r2SCAN meta-GGA gives the (311̄) facet of monoclinic WSrBa₂O₆ in C2/m a surface energy of 0.86 J/m².
r2SCAN meta-GGA predicts that orthorhombic BeHg₂Te₃ in Cmc2₁ has a shear modulus of 20 GPa and a Young's modulus of 52 GPa.
AMSET (r2SCAN's bands fitted to HSE06's, with spin-orbit coupling) gives cubic Sc₄C₃ in I4̄3d (temperature: 300, bands: hse06, carriers: electrons, doping: 19) a mobility of electrons at 300 K by AMSET of 244 cm²/(V s), a mobility of electrons at 300 K by AMSET along the second-best axis of 244 cm²/(V s), a share of polar phonons in the pure crystal's scattering of electrons at 300 K of 87 %, a rate at which polar phonons scatter electrons in the pure crystal at 300 K of 16.1 per ps, a mobility with 10¹⁹ electrons per cm³ at 300 K by AMSET of 227 cm²/(V s) and a conductivity with 10¹⁹ electrons per cm³ at 300 K by AMSET of 364 S/cm.
Meep, on r2SCAN predicts that rhombohedral RuCoF₆ in R3̄ (gap: own, wavelength: 193, period: 100, width: 30, height: 150) has a wire-grid extinction ratio at 193 nm of 8.2 dB and a wire-grid transmittance at 193 nm of 57 %.
r2SCAN meta-GGA gives monoclinic Y₂Ge₂O₇ in P2₁/c an energy of formation of -2.79 eV per atom.
r2SCAN meta-GGA predicts that Ti6InBi in Pm-3 has a volume of 18.7 Å³ per atom.
r2SCAN+DMFT at 600 K with no U on the anions gives O1-NiO2 in P-3m1 (double counting: following, bands: r2scan, kelvin: 600, wavelength: 633) a gap of the paramagnet in DMFT's optics of 1.3 eV, a reflectance at 633 nm by DMFT of 44 %, an absorption coefficient at 633 nm by DMFT of 28.4 per μm, a photon energy at which an insulator's absorption reaches 5 per μm by DMFT of 1.5 eV and a solar absorptance of an insulator's 200 nm film by DMFT of 63 %.
r2SCAN meta-GGA gives LaOsO3 in Pnma a computed band gap of 0.00 eV.